Simulation summary

According to PBEsol on HSE06 geometries, a complex of Ti at the Al position and a H interstitial defect (Ti_Al–H_i) in wurtzite aluminium nitride (P63mc) (charge -2, spin 1, about Cs symmetry, nucleus: Al with 4 N at 1.83 to 1.91 Å, 3.23 Å from the atom with the most spin, mean of 2 alike) (remark: the isotropic part lacks core polarization) has an isotropic component of the aluminum-27 hyperfine interaction of 4.05 MHz and a b(²⁷Al) = (A∥ − A_iso)/2 of 0.49 MHz.
At the r2SCAN on HSE06 geometries level, Os at the Al position (OsAl) in alpha-aluminum(III) oxide (R-3c) (charge +1, spin 1, about C1 symmetry, nucleus: Al with 6 O at 1.83 to 2.00 Å, 2.87 Å from the atom with the most spin) (remark: not fully relaxed; the isotropic part lacks core polarization) shows an isotropic component of the aluminum-27 hyperfine interaction of 9.66 MHz and a b(²⁷Al) = (A∥ − A_iso)/2 of 0.93 MHz.